Computed values

monoclinic As4ReRh3 (Pm) (under biaxial strain of +1% in the (001) plane) was studied in r2SCAN, where its lattice constant a equals 5.741 Å, its b lattice parameter equals 3.563 Å, its lattice constant c equals 6.184 Å, its density ρ equals 10.43 g/cm3, its mean nearest-neighbour distance equals 2.453 Å and its shortest Rh nearest-neighbour distance equals 2.456 Å.
Within r²SCAN+D3(BJ), trigonal GaIn2SSe2 (P3m1) is found to have a lattice constant a of 3.878 Å, a lattice constant c of 24.63 Å, a density ρ of 5.067 g/cm3, a mean nearest-neighbour distance of 2.544 Å, a shortest Ga nearest-neighbour distance of 2.498 Å and a distance from gallium to the furthest atom in its first coordination sphere of 2.618 Å.